First-principles data

## Ag$_{3}$TeS$_{3}$ (#11)
vdW-DF-cx results
density of states within about 0.4 eV of the Fermi level: 0.227 states/eV per atom

## Sc$_{4}$HfRu (#123), Sc-site W (13-fold site), substitution level 1/16
HSE06 hybrid DFT results
density of states within about 0.4 eV of the Fermi level: 0.660 states/eV per atom

## HfPtSe$_{2}$Te$_{2}$ (#164), neutral Se on the Hf site, 24 atoms/cell
HSE12 results
remark: doubtful
density of states within about 0.4 eV of the Fermi level: 0.083 states/eV per atom

## Fe3Al4 (C2/m)
r2SCAN meta-GGA results
density of states within about 0.4 eV of the Fermi level: 0.400 states/eV per atom
spin polarisation near the Fermi level: -29.37 %
largest spin moment on one atom: 2.275 μB